Simulation summary

[PBEsol] C2Na2Pd in No. 164, (0001) biaxial strain, ε = +2.4%: min. optical phonon freq. at Γ (imag. as negative) = 81.48 cm⁻¹
[LDA] O2PbTeTi in No. 123: min. optical phonon freq. at Γ (imag. as negative) = -384.4 cm⁻¹
[PET-OMat-S (machine-learned potential)] GaS, two-dimensional crystal, +2.4% equibiaxial in-plane strain: min. optical phonon freq. at Γ (imag. as negative) = 71.21 cm⁻¹
[PET-OMat-S (machine-learned potential)] LuPtIn2 in P4/mmm: min. optical phonon freq. at Γ (imag. as negative) = 39.41 cm⁻¹
[PET-OMat-S (machine-learned potential)] Al10CuTa in No. 148: min. optical phonon freq. at Γ (imag. as negative) = 60.23 cm⁻¹
[PBE] As4Ca4GaLi in No. 8, +2.4% [001] uniaxial strain, lateral dimensions fixed: min. optical phonon freq. at Γ (imag. as negative) = 76.72 cm⁻¹
[PW91] 4H-Ge in P63/mmc: min. optical phonon freq. at Γ (imag. as negative) = 46.66 cm⁻¹
[PBE] HfZr4O10 in I4/m: min. optical phonon freq. at Γ (imag. as negative) = 102.3 cm⁻¹
[PBE] zinc blende HgSe in No. 216, ε_biax = +2.4% in the (111) plane, all other strains zero: min. optical phonon freq. at Γ (imag. as negative) = 94.22 cm⁻¹
[PET-OMat-S (machine-learned potential)] Hg2Te3Zn in No. 5: min. optical phonon freq. at Γ (imag. as negative) = 23.74 cm⁻¹
[PBE+D3(BJ)] alpha-Cl2Mg, ε_biax = +2.4% in the (0001) plane, all other strains zero: min. optical phonon freq. at Γ (imag. as negative) = 151.3 cm⁻¹
[optB88-vdW] Janus SnSSe in P3m1: min. optical phonon freq. at Γ (imag. as negative) = 131.5 cm⁻¹
[PET-OMat-S (machine-learned potential)] Ta3Hf5Si8 in Pmm2: min. optical phonon freq. at Γ (imag. as negative) = -77.04 cm⁻¹
[PBE] Br3RbSn in No. 221, ε_biax = +1% in the (111) plane, all other strains zero: min. optical phonon freq. at Γ (imag. as negative) = -40.35 cm⁻¹
[PBE] S in No. 152: min. optical phonon freq. at Γ (imag. as negative) = 57.33 cm⁻¹
[GFN1-xTB (tight binding)] GaInN2 in No. 115, (001) biaxial strain, ε = -2%: min. optical phonon freq. at Γ (imag. as negative) = 102.3 cm⁻¹